Calculated properties

Ir4InSe8(001) surface in No. 216, 5.3 Å thin film by PET-MAD-S 1.6 (machine-learned potential) -> surface formation energy 0.56 J m⁻²
ScBiO3 in P21/c, (001) surface, 7.5 Å film by HSE -> surface formation energy 0.36 J m⁻²
TiNb3CN3(11-20) surface in No. 160, 6.2 Å thin film by HSE (remark: doubtful: it includes the strain energy of another functional's geometry) -> surface formation energy 2.67 J m⁻²
Nb2Te3 in C2/m, (100) surface, 12.4 Å film by DFT-LDA (remark: doubtful: it includes the strain energy of another functional's geometry) -> surface formation energy 0.25 J m⁻²